the reaction Si3H8* → SiH3SiH2* + SiH3* on Si-terminated IrSi(011) (axes b < a < c) precovered with 4.4 PF3 per nm², 1.57 nm² cell | optB88-vdW//rev-vdW-DF2 (remark: the same calculation in rev-vdW-DF2 missed its lab check on clean surfaces' barriers; the surface itself rearranges; a bond is so stretched that an adsorbate may be little more than its pieces; an adsorbed state may be short-lived; further bonds break past the saddle) | Ea,rev (from separately adsorbed products) 2.34 eV
the reaction SiHCl3* → SiHCl2* + Cl* on Si-terminated Mo3Si(110) precovered with 5.9 I per nm², 1.35 nm² cell | optB88-vdW//rev-vdW-DF2 (remark: the same calculation in rev-vdW-DF2 missed its lab check on clean surfaces' barriers; an adsorbed state may be short-lived; the layer rearranges into a higher form than its reference, and a lower one may exist; only an estimate, as no saddle converged) | Ea,rev (from separately adsorbed products) 0.33 eV
the reaction H2* → 2 H* on Ru/Si-terminated CsCl-type RuSi(110) precovered with 8.2 Cl per nm², 0.97 nm² cell | rev-vdW-DF2 (remark: this method missed its lab check on clean surfaces' barriers; the surface itself rearranges; the layer rearranges into a lower form than its reference; the layer has a lower arrangement that the search missed; the search may have missed a lower arrangement of the layer) | Ea,rev (from separately adsorbed products) 0.39 eV
the reaction O3* → O2* + O* on Rh(211) precovered with 1.7 hfac per nm², 1.78 nm² cell, hfac: hexafluoroacetylacetonate | rev-vdW-DF2 (remark: this method missed its lab check on clean surfaces' barriers; the layer has a lower arrangement that the search missed; the search may have missed a lower arrangement of the layer) | Ea,rev (from separately adsorbed products) 2.64 eV | Ea,app (from the gas-phase reactant) -3.01 eV
elementary step SiH2I2* → SiHI2* + H* on CoSi2(111) (Si termination) with PF3 pre-adsorbed at 1.8 per nm², 1.12 nm² surface supercell | RPBE//rev-vdW-DF2 | Ea,rev (from separately adsorbed products) 1.38 eV
SiH2I2* dissociation to SiH2I* + I* over I-precovered (5.6 nm⁻²), Si-terminated tetragonal MoSi2(112), 1.24 nm² surface supercell | RPBE//rev-vdW-DF2 (remark: the surface itself rearranges; the layer rearranges into a higher form than its reference, and a lower one may exist; an adsorbed state may be short-lived; the barrier may be far too high, as the path may not begin at the reactant's lowest pose; the search may have missed a lower arrangement of the layer) | Ea,rev (from separately adsorbed products) 0.49 eV
reaction Mo(CH3C(O)CC(CH3)O)(acac)* → Mo(acac)* + CH3C(O)CC(CH3)O* on Mo(110) precovered with 11.4 O per nm², 1.75 nm² cell, acac: acetylacetonate | rev-vdW-DF2 (remark: this method missed its lab check on clean surfaces' barriers; the layer has a lower arrangement that the search missed; the layer rearranges into a higher form than its reference, and a lower one may exist; the barrier may be too low, as DFT didn't follow the whole path) | Ea,rev (from separately adsorbed products) 2.88 eV
the reaction AlH(CH3)2* → AlH(CH3)* + CH3* on Al-terminated Al3Ta(110) precovered with 17.2 Al per nm², 1.4 nm² cell | optB88-vdW//rev-vdW-DF2 (remark: the same calculation in rev-vdW-DF2 missed its lab check on clean surfaces' barriers; the surface itself rearranges; the barrier may be too high, as the path starts above the reactants' lowest state) | Ea,rev (from separately adsorbed products) 0.26 eV
the reaction N2O* → NO* + N* on Ru(0001) precovered with 3.1 Me-amd per nm², 1.59 nm² cell, Me-amd: N,N'-dimethylacetamidinate | RPBE//rev-vdW-DF2 (remark: the layer rearranges into a higher form than its reference, and a lower one may exist; the top lies below the separated reactants or products) | Ea,rev (from separately adsorbed products) 2.19 eV
the reaction Al(CH3)3* → Al(CH3)2* + CH3* on Al/Sc-terminated Al3Sc(111) precovered with 2.5 Me-amd per nm², 2.03 nm² cell, Me-amd: N,N'-dimethylacetamidinate | rev-vdW-DF2 (remark: this method missed its lab check on clean surfaces' barriers; the barrier may be too high, as the path starts above the reactants' lowest state; the surface itself rearranges; the layer rearranges into a higher form than its reference, and a lower one may exist) | Ea,rev (from separately adsorbed products) 0.95 eV | Ea,app (from the gas-phase reactant) -0.32 eV
surface reaction Si2H6* + Cl* ⟶ SiH3SiH2* + HCl* over Si-terminated NbSi2(10-12) with 9.1 nm⁻² of preadsorbed Cl, 1.53 nm² surface supercell | optB88-vdW//rev-vdW-DF2 (remark: the same calculation in rev-vdW-DF2 missed its lab check on clean surfaces' barriers; the surface itself rearranges; the layer rearranges into a lower form than its reference; the layer rearranges into a higher form than its reference, and a lower one may exist; an adsorbed state may be short-lived; the layer has a lower arrangement that the search missed; the barrier may be too high, as the path starts above the reactants' lowest state; the search may have missed a lower arrangement of the layer; may include a further rebuilding of the surface) | Ea,rev (from separately adsorbed products) 0.98 eV
reaction Al(CH3)3* → Al(CH3)2* + CH3* on Al-terminated RuAl(100) precovered with 1.9 chd per nm², 1.61 nm² cell, chd: 1,3-cyclohexadiene | optB88-vdW//rev-vdW-DF2 (remark: the same calculation in rev-vdW-DF2 missed its lab check on clean surfaces' barriers; the program warned about an electronic state) | Ea,rev (from separately adsorbed products) 0.67 eV
Si3H8* → SiH3SiHSiH3* + H* on Ni/Si-terminated NiSi(111) with 1.3 iPr-amd per nm², 1.54 nm² cell, iPr-amd: N,N'-diisopropylacetamidinate | r2SCAN+rVV10//rev-vdW-DF2 (remark: the same calculation in rev-vdW-DF2 missed its lab check on clean surfaces' barriers; an adsorbed state may be short-lived; a lower path, on which other bonds change too, may exist) | Ea,rev (from separately adsorbed products) 1.90 eV
SiH3Cl* → SiH2Cl* + H* on the Ni-terminated (100) surface of δ-Ni2Si (b < a < c setting) with 2.9 PF3/nm² preadsorbed, 1.05 nm² surface supercell | rev-vdW-DF2 (remark: this method missed its lab check on clean surfaces' barriers; the layer rearranges into a higher form than its reference, and a lower one may exist) | Ea,rev (from separately adsorbed products) 0.38 eV
elementary step SiH2I2* → SiH2I* + I* on TaSi2(10-12) (Si termination) with CH3 pre-adsorbed at 7.9 per nm², 1.53 nm² surface supercell | optB88-vdW//rev-vdW-DF2 (remark: the same calculation in rev-vdW-DF2 missed its lab check on clean surfaces' barriers; the surface itself rearranges; an adsorbed state may be short-lived; the layer rearranges into a higher form than its reference, and a lower one may exist; the layer has a lower arrangement that the search missed; a lower path, on which other bonds change too, may exist; the barrier may be too low, as DFT didn't follow the whole path) | Ea,rev (from separately adsorbed products) 2.35 eV
reaction SiH2Cl2* → SiH2Cl* + Cl* on Si-terminated PtSi(011) (axes b < a < c) precovered with 5.1 F per nm², 1.58 nm² surface supercell | optB88-vdW//rev-vdW-DF2 (remark: the same calculation in rev-vdW-DF2 missed its lab check on clean surfaces' barriers; the surface itself rearranges; the layer rearranges into a higher form than its reference, and a lower one may exist) | Ea,rev (from separately adsorbed products) 1.05 eV
step AlI* → Al* + I* on the Al/Co-terminated CoAl(110) surface with a P precoverage of 5.5 nm⁻², 0.91 nm² surface supercell | optB88-vdW//rev-vdW-DF2 (remark: the same calculation in rev-vdW-DF2 missed its lab check on clean surfaces' barriers) | Ea,rev (from separately adsorbed products) 0.32 eV | Ea,app (from the gas-phase reactant) -1.66 eV
hydrogen loss from adsorbed SiH2Cl2 (SiH2Cl2* → SiHCl2* + H*) on the Si-terminated C54-TiSi2(111) slab carrying 4.4 preadsorbed CH3CH(CH3)O/nm², 1.36 nm² surface supercell | optB88-vdW//rev-vdW-DF2 (remark: the same calculation in rev-vdW-DF2 missed its lab check on clean surfaces' barriers; the surface itself rearranges; the layer rearranges into a higher form than its reference, and a lower one may exist; an adsorbed state may be short-lived; the layer has a lower arrangement that the search missed; counts from the reactant's rearranged layer; the top may be too high, as its layer is in a higher form than the reactant's; the search may have missed a lower arrangement of the layer; getting through the layer probably has a higher barrier) | Ea,rev (from separately adsorbed products) 0.81 eV
dissociation of adsorbed SiCl4 into adsorbed SiCl3 and Cl on O-covered, Si-terminated tetragonal WSi2(112) (2.4 O nm⁻²), 1.24 nm² surface supercell | rev-vdW-DF2 (remark: this method missed its lab check on clean surfaces' barriers; the surface itself rearranges; the layer has a lower arrangement that the search missed; counts from the reactant's rearranged layer; the top may be too high, as its layer is in a higher form than the reactant's) | Ea,rev (from separately adsorbed products) 2.49 eV
the reaction Si3H8* → SiH3SiH2* + SiH3* on Co/Si-terminated CoSi(100) precovered with 3.2 Me-amd per nm², 1.56 nm² cell, Me-amd: N,N'-dimethylacetamidinate | optB88-vdW//rev-vdW-DF2 (remark: the same calculation in rev-vdW-DF2 missed its lab check on clean surfaces' barriers; the layer has a lower arrangement that the search missed; the barrier may be far too high, as the path may not begin at the reactant's lowest pose; the barrier may be too low, as DFT didn't follow the whole path) | Ea,rev (from separately adsorbed products) 2.62 eV | Ea,app (from the gas-phase reactant) 1.32 eV
NH3* → NH2* + H* on Ir(211) already carrying 9.1 × 10¹⁴ NH/cm², 1.09 nm² surface supercell | rev-vdW-DF2 (remark: this method missed its lab check on clean surfaces' barriers; the layer rearranges into a higher form than its reference, and a lower one may exist) | Ea,rev (from separately adsorbed products) 0.96 eV
the reaction Al(CH3)3* → Al(CH3)2* + CH3* on Al/Ni-terminated NiAl(110) precovered with 22.4 Ni per nm², 0.94 nm² cell | RPBE//rev-vdW-DF2 (remark: an adsorbed state may be short-lived; the surface itself rearranges; the program warned about an electronic state; the layer rearranges into a lower form than its reference) | Ea,rev (from separately adsorbed products) 0.71 eV
reaction AlH(CH3)2* → Al(CH3)2* + H* on Al-terminated θ-CuAl2(001) precovered with 2.2 dmap per nm², 1.83 nm² cell, dmap: 1-dimethylamino-2-propoxide | RPBE//rev-vdW-DF2 (remark: the surface itself rearranges; the top lies below the separated reactants or products) | Ea,rev (from separately adsorbed products) -0.11 eV | Ea,app (from the gas-phase reactant) -0.01 eV